Simulation summary

tetragonal Mo4Al [I4/m]
functional: r2SCAN
crystallographic density Dx: 8.85 g/cm³
formation energy with respect to competing phases: 83 meV/atom
E_coh: 5.34 eV/atom
electronic density of states at the Fermi level N(EF): 0.54 per eV per atom

orthorhombic Li3Pd5 [Cmmm]
functional: r2SCAN
crystallographic density Dx: 8.20 g/cm³
formation energy with respect to competing phases: 57 meV/atom
E_coh: 3.47 eV/atom
electronic density of states at the Fermi level N(EF): 0.66 per eV per atom

orthorhombic BaBe2(BO3)2 [Fddd]
functional: r2SCAN
crystallographic density Dx: 3.78 g/cm³
formation energy with respect to competing phases: -12 meV/atom
E_coh: 6.50 eV/atom

rhombohedral Ni2ScSbO6 [R3]
functional: r2SCAN+U+rVV10
crystallographic density Dx: 5.85 g/cm³
formation energy with respect to competing phases: 3 meV/atom

FeCo5Al4 [P4/mmm]
functional: r2SCAN
crystallographic density Dx: 6.70 g/cm³
formation energy with respect to competing phases: 16 meV/atom
E_coh: 4.72 eV/atom
electronic density of states at the Fermi level N(EF): 0.22 per eV per atom

orthorhombic Hg3Se2S [Imm2]
functional: r2SCAN+rVV10
crystallographic density Dx: 7.88 g/cm³
formation energy with respect to competing phases: 33 meV/atom
E_coh: 2.00 eV/atom
electronic density of states at the Fermi level N(EF): 0.01 per eV per atom

YF3 [P-3c1]
functional: r2SCAN
crystallographic density Dx: 5.28 g/cm³
formation energy with respect to competing phases: 27 meV/atom
E_coh: 6.15 eV/atom
lab value: YF3 (Pnma): density 5.069 g/cm³, cohesive energy 6.14 eV per atom (heats of formation)

BiCuPdSe3 [P212121]
functional: r2SCAN
crystallographic density Dx: 7.38 g/cm³
formation energy with respect to competing phases: -19 meV/atom
E_coh: 3.35 eV/atom

orthorhombic Hf6IrN4 [Cmcm]
functional: r2SCAN
crystallographic density Dx: 14.51 g/cm³
formation energy with respect to competing phases: 33 meV/atom
E_coh: 7.53 eV/atom
electronic density of states at the Fermi level N(EF): 0.33 per eV per atom

MgInBr3 [Pnma]
functional: r2SCAN+rVV10
crystallographic density Dx: 4.47 g/cm³
formation energy with respect to competing phases: 4 meV/atom
E_coh: 3.09 eV/atom

AgGaAl2 [R-3m]
functional: r2SCAN
crystallographic density Dx: 5.80 g/cm³
formation energy with respect to competing phases: 45 meV/atom
E_coh: 3.20 eV/atom
electronic density of states at the Fermi level N(EF): 0.30 per eV per atom

Hf36CoSi17C18 [Amm2]
functional: r2SCAN
crystallographic density Dx: 10.69 g/cm³
formation energy with respect to competing phases: 143 meV/atom
E_coh: 7.08 eV/atom
electronic density of states at the Fermi level N(EF): 0.34 per eV per atom

dysprosium aluminum garnet (Dy3Al5O12)
functional: HSE06+D3
crystallographic density Dx: 6.42 g/cm³
formation energy with respect to competing phases: 10 meV/atom
lab value: density 6.193 g/cm³ (garnet)

BiMg2O2(AsO4) [Cmcm]
functional: r2SCAN
crystallographic density Dx: 5.44 g/cm³
formation energy with respect to competing phases: 12 meV/atom
E_coh: 4.64 eV/atom

monoclinic Ba15YbO4F24 [Cm]
functional: PBE0
crystallographic density Dx: 4.91 g/cm³
formation energy with respect to competing phases: 46 meV/atom

monoclinic Y2O2(O2) [C2/m]
functional: r2SCAN+rVV10
crystallographic density Dx: 5.24 g/cm³
formation energy with respect to competing phases: -15 meV/atom
E_coh: 6.62 eV/atom